Computed values

monoclinic PtNa$_{3}$O$_{4}$ (P2/c, #13) / r²SCAN / hole eff. mass (8° from c) 0.92 m₀ / hole effective mass along the b axis 3.3 m₀ / hole eff. mass (8° from bc-plane normal) 5.0 m₀
orthorhombic Rb$_{3}$BrCl$_{2}$ (Immm, #71) / HSE / calculated lowest direct bandgap 5.84 eV / calculated fundamental gap including spin–orbit effects 5.71 eV / calculated minimum direct band gap with spin-orbit coupling 5.71 eV
tetragonal PtPd$_{2}$MgB (P4/mmm, #123) / r²SCAN / Drude plasma frequency 4.71 eV / rms Fermi velocity ⟨v_F²⟩^(1/2) 4.92 ×10⁵ m/s / ρλ 11.7 ×10⁻¹⁶ Ω m² / minimum unscreened plasma frequency 4.68 eV / Drude plasma energy (maximum over directions) 4.73 eV / ρλ product along the best axis 11.2 ×10⁻¹⁶ Ω m²
La2Mg3Rh2 (C2/m) / r²SCAN / unscreened free-electron (Drude) plasma energy 3.17 eV / lowest of the three principal unscreened plasma energies 2.88 eV / ħω of the lowest plasmon 11.47 eV / Q$_{LSP}$ (−ε′/ε″) at 633 nm 0.02 / solar absorptivity of the opaque material 42 % / T$_{lum}$ (film thickness 10 nm) 24 %